Computed values

crystal & space group & system & theory & result \\
\hline
Co2CrZn2 & I4/mmm, no. 139 & Mn on the Cr site, 1/5 substitution & DFT-PBEsol & density of states within about 0.4 eV of the Fermi level 0.743 states/eV per atom \\
Ge7Ti4Zn & I-4m2, no. 119 & - & SCAN & density of states within about 0.4 eV of the Fermi level 0.374 states/eV per atom \\
Na3B20 & Cmmm & - & DFT (LDA) & density of states within about 0.4 eV of the Fermi level 0.092 states/eV per atom \\
AgLa2NiZn & P21/m, no. 11 & Li on the Ag site, x_Li = 12.5% & DFT-PBEsol & density of states within about 0.4 eV of the Fermi level 0.794 states/eV per atom \\
C5Nb2Si2Zr & P3m1, no. 156 & B on the C site (next to 4 Nb), 1/20 substitution & WC & density of states within about 0.4 eV of the Fermi level 0.298 states/eV per atom \\
BiHfPd & P-62m, no. 189 & - & LAK & density of states within about 0.4 eV of the Fermi level 0.596 states/eV per atom \\
Al3AuCa3Ge2 & P31m, no. 157 & - & mBEEF & density of states within about 0.4 eV of the Fermi level 0.178 states/eV per atom \\
Au6Cu & P4/mmm, no. 123 & neutral Au vacancy (8-fold site), 28-atom supercell & HSEsol & density of states within about 0.4 eV of the Fermi level 0.228 states/eV per atom \\
Ge3MoSiV & Cm, no. 8 & - & DFT-PBEsol & density of states within about 0.4 eV of the Fermi level 0.353 states/eV per atom; shear modulus (Hill average) 136.7 GPa; Young's modulus (Hill average) 324.5 GPa; highest zone-centre vibration of the computed cell 335.6 cm⁻¹; energy of mixing from VMoGe4 and VMoSi4 in the Cmme structure 19.39 meV/atom; Poisson's ratio (Hill average) 0.187 \\
PdTe2 & P-3m1 & Cd substituting for Pd, 5.56% Cd & DFT (LDA) & density of states within about 0.4 eV of the Fermi level 0.512 states/eV per atom \\
Ag6Al6La & C2/m, no. 12 & neutral antisite Al on the Ag sublattice (site 1 of 3), 26-atom supercell & DFT-r2SCAN & density of states within about 0.4 eV of the Fermi level 0.310 states/eV per atom \\
AgMgPdPt & Pmmm, no. 47 & neutral antisite Pd on the Mg sublattice, 32-atom supercell & HISS & density of states within about 0.4 eV of the Fermi level 0.288 states/eV per atom \\
Ta4VCrC4 & R-3m & neutral C vacancy (next to 3 Ta and 3 V), 40-atom cell & DFT-PBEsol & density of states within about 0.4 eV of the Fermi level 0.506 states/eV per atom; spin polarisation near the Fermi level 32.70 %; net spin moment of the cell 4.935 μB; largest spin moment on one atom 1.301 μB \\
Al12Ru & Im-3, no. 204 & neutral C at an interstitial site, 26-atom supercell & DFT-PBEsol & density of states within about 0.4 eV of the Fermi level 0.328 states/eV per atom \\
Pt2Al3 & P-3m1 & In substituting for Al (6-fold site), 1 in 27 & BEEF-vdW & density of states within about 0.4 eV of the Fermi level 0.207 states/eV per atom \\
Co2GePt2Si & P4mm, no. 99 & Ga on the Si site, 1/4 substitution & DFT-r2SCAN & density of states within about 0.4 eV of the Fermi level 0.511 states/eV per atom; spin polarisation near the Fermi level -58.82 %; net spin moment of the cell 7.849 μB; largest spin moment on one atom 1.493 μB \\
La2Ni2GeAs & P-6m2 & Sr substituting for La, 1 in 8 & DFT-HSE06 & density of states within about 0.4 eV of the Fermi level 0.466 states/eV per atom \\
B2Ti2V & P4/mbm, no. 127 & - & DFT (LDA) & density of states within about 0.4 eV of the Fermi level 0.909 states/eV per atom \\
Fe2Al3Si & Fd-3m & Cu substituting for Al, 1 in 12 & DFT-PBEsol & density of states within about 0.4 eV of the Fermi level 0.592 states/eV per atom \\
Ge3Nb3Ti2 & P63/mcm, no. 193 & Zr on the Ti site, 1/8 substitution & DFT-PBEsol & density of states within about 0.4 eV of the Fermi level 0.877 states/eV per atom \\
Pd3Si & I-4 & - & DFT-r2SCAN & density of states within about 0.4 eV of the Fermi level 0.395 states/eV per atom \\
Ca2AgCu4As3 & P-4m2 & - & DFT-PBEsol & density of states within about 0.4 eV of the Fermi level 0.298 states/eV per atom \\
ζ-Cu10Sn3 & P63/m, no. 176 & - & vdW-DF-C09 & density of states within about 0.4 eV of the Fermi level 0.224 states/eV per atom \\
As2BiLa6P2Sb & C2/m, no. 12 & - & DFT-PBEsol & density of states within about 0.4 eV of the Fermi level 0.185 states/eV per atom; energy of mixing from La6As2SbBi3 and La6As2SbP3 in the C2/m structure 37.07 meV/atom \\